| compound | symmetry | theory | modulus of rigidity [GPa] | Young's modulus [GPa] |
|---|---|---|---|---|
| CdCa3O4 | P4/nmm, tetragonal | r2SCAN+rVV10 | 76 | 191 |
| Co20Ta3B6 | Fm-3m, cubic | r2SCAN | 126 | 326 |
| Sr2(SO4)2·H2O | P31 | r2SCAN | 26 | 65 |
| Hf12Re5Os4Au5 | Cmmm | r2SCAN | 96 | 249 |
| W4Nb2Ta7NaSe2 | P4/mmm, tetragonal | r2SCAN | 49 | 132 |
| MgNiAl6V6O24(AsO4)2 | R3 | r2SCAN+rVV10 | 46 | 112 |
| Ba2MgGe2O7 | P-421m | r2SCAN+rVV10 | 37 | 97 |
| BaIr2Sb2 | C2/c | r2SCAN+rVV10 | 27 | 72 |